First-principles data

crystal  space group  system  functional  remark  net spin on the atom (in its Voronoi cell) [electrons]
HfO2  Pca21  C on O's site next to a vacancy of O, charge +3, spin 1/2, on the O site with 3 Hf at a mean 2.10 Å and the O site with 4 Hf at a mean 2.18 Å, about C1 symmetry, nucleus: C with 1 O at 1.40 Å and 3 Hf at 2.20 to 2.50 Å, part of the defect and with the most spin  r2SCAN on HSE06 geometries  the electron may be partly the host's own  0.654
4H-silicon carbide  -  Ti_Si-Be_Si, 4H polytype, charge 0, spin 1, on the hexagonal site of Si and the quasi-cubic site of Si, about Cs symmetry, nucleus: Si with 4 C at 1.86 to 1.90 Å, 1.86 Å from the atom with the most spin, mean of 2 alike  r2SCAN on HSE06 geometries  -  -0.001
gallium(III) nitride  -  F_N-F_N, charge +1, spin 1/2, about C1 symmetry, nucleus: F with 2 Ga at 1.88 to 2.11 Å, part of the defect, 2.91 Å from the atom with the most spin  r2SCAN on HSE06 geometries  this charge is never the stable one  0.029
HZO  Pc, #7  O_i-W_Hf, polar orthorhombic phase, Hf and Zr in alternate (001) planes, charge +1, spin 1/2, about C1 symmetry, nucleus: Hf with 7 O at 2.02 to 2.25 Å, 3.14 Å from the atom with the most spin  r2SCAN on HSE06 geometries  this charge is never the stable one  -0.004